Computed values

formula & symmetry & case & method & remark & result \\
\hline
Cl₄Cs₂Yb & I4/mmm & under an applied pressure of 3 GPa & PBEsol & - & lowest zone-center optical phonon frequency (negative if imaginary) 45.62 1/cm \\
C₂Hf₃N₂Ti & Cmmm & - & PBEsol & - & lowest zone-center optical phonon frequency (negative if imaginary) 97.79 1/cm; e-ph coupling constant 0.482; electron mean free path (EMFP) at room temperature 7.693 nm \\
Na3LiH4Se4 & P1 & - & PBEsol & - & lowest zone-center optical phonon frequency (negative if imaginary) 37.28 1/cm; ⟨ε_∞⟩ 3.180; isotropically averaged refractive index n(λ → ∞) 1.783 \\
NbSi₂Ti₂ & P4/mbm & uniaxial [110] strain of +3% & PBEsol & - & lowest zone-center optical phonon frequency (negative if imaginary) 119.2 1/cm \\
Ag₂Al₂La & I4/mmm & - & PET-MAD-S 1.6 (machine-learned potential) & doubtful: it relaxed to a cell whose proportions differ from the given one's by over 8% & lowest zone-center optical phonon frequency (negative if imaginary) 85.53 1/cm \\
HfZn₃Zr₄ & P4/mmm & - & PBEsol & - & lowest zone-center optical phonon frequency (negative if imaginary) 57.35 1/cm; phonon-limited basal-plane resistivity at room temperature 39.45 μΩ-cm; e-ph resistivity at room temperature (I ∥ c) 65.05 μΩ-cm; e-ph coupling constant 0.395; electron mean free path (EMFP) at room temperature 4.408 nm \\
CsKIn2O2 & Cm & - & HSE06 & - & lowest zone-center optical phonon frequency (negative if imaginary) 49.97 1/cm \\
ordered W₀.₈Mo₀.₂ & Fmmm & uniaxial [010] strain of +1.6% & PBEsol & - & lowest zone-center optical phonon frequency (negative if imaginary) 81.17 1/cm \\
chalcopyrite MgSiP2 & I-42d & +3% uniaxial strain along [100] & PBEsol & - & lowest zone-center optical phonon frequency (negative if imaginary) 116.3 1/cm; mean phonon thermal conductivity κ_ph at a temperature of 300 K 15.61 W/(m K); lattice thermal conductivity perpendicular to the c axis at room temperature 16.76 W/(m K); lattice thermal conductivity in the c direction at room temperature 13.31 W/(m K); average lattice thermal conductivity of the isotopically pure crystal at room temperature 15.89 W/(m K) \\
Al5AsSb4 & R3m & at 6 GPa & PBEsol & - & lowest zone-center optical phonon frequency (negative if imaginary) 31.83 1/cm \\
MnV3P2 & I4mm & - & r2SCAN & - & lowest zone-center optical phonon frequency (negative if imaginary) 155.4 1/cm \\
MoTaNbC3 & P-3m1 & - & PBEsol & - & lowest zone-center optical phonon frequency (negative if imaginary) 78.55 1/cm \\
Cu₂NiO₂ & P-3m1 & - & HSE06 & - & lowest zone-center optical phonon frequency (negative if imaginary) -198.9 1/cm \\
CTaZr & P31m & - & SevenNet-0 (machine-learned potential) & - & lowest zone-center optical phonon frequency (negative if imaginary) 78.38 1/cm \\
RhAuCu4 & F-43m & - & PBEsol & - & lowest zone-center optical phonon frequency (negative if imaginary) 64.36 1/cm; e-ph coupling constant 0.215; electron mean free path (EMFP) at room temperature 15.10 nm \\
TiRh4Pt & F-43m & - & r2SCAN & - & lowest zone-center optical phonon frequency (negative if imaginary) -134.8 1/cm \\